Computed values

otherwise Cl-terminated Si(001)-(2×1), reaction H2Se(g) → SeH* + H* (dissociative adsorption) at the two atoms of one dimer (bare Si and bare Si), 2.36 nm² simulation cell
functional: rev-vdW-DF2//r2SCAN+rVV10
remark: r2SCAN+rVV10 missed its lab check on barriers
activation energy with respect to the adsorbed reactant: 0.16 eV
ΔE_TS with reactants at infinite separation as reference: -1.02 eV
ΔE‡_rev: 1.65 eV

YMg₄Cu (space group Cmmm, no. 65), structure optimized with r2SCAN, axes chosen so that b > a > c
functional: r2SCAN with spin–orbit coupling
ρ₀λ product along a (constant mean free path approximation): 25.5 ×10⁻¹⁶ Ω m²
b-axis ρ₀λ figure of merit in the constant-mean-free-path approximation: 31.6 ×10⁻¹⁶ Ω m²
product of bulk resistivity and electron mean free path for current along c, with constant mean free path: 12.9 ×10⁻¹⁶ Ω m²
product of bulk resistivity and electron mean free path ρ_0λ (constant λ, conductivity averaged over directions): 20.3 ×10⁻¹⁶ Ω m²

O-vacancy defect in an a-In-Zn-O film composition of In:Zn = 1:1 (atomic), sample #3, 162 atoms
functional: r2SCAN + transition-state theory
remark: a learned potential made the glass; not checked against measurements
Arrhenius E_a of defect diffusivity D, charge +2, 100–400 °C: 0.75 eV
log10 of the diffusion prefactor in cm²/s (charge +2, 100 to 400 °C): -3.8

adsorbate-free α-Al₂O₃(0001), band of the Si-O stretch of O bonded to three Al and Si (mixed with the skeletal bend at Al bonded to six O; symmetric Al-O stretch of O bonded to three Al and Si; one mode per cell) at the reacting site after the step SiMe3(NMe2) → SiMe3* + NMe2*, slab model with a cell area of 1.4 nm²
functional: PBEsol
remark: the product may have lower forms
mean internuclear distance r of the bonds taking part in the stretch: 1.792 Å